Computed values

We ran rev-vdW-DF2 on OH adsorbed on Rh(211) precovered with hexafluoroacetylacetonate at 1.7 per nm² (1.78 nm² cell, hfac: hexafluoroacetylacetonate) (remark: the layer has a lower arrangement that the search missed; the search may have missed a lower arrangement of the layer) and found that its shortest bond from adsorbate O to surface Rh is 2.06 Å and its O-H bond length within the adsorbate is 0.98 Å.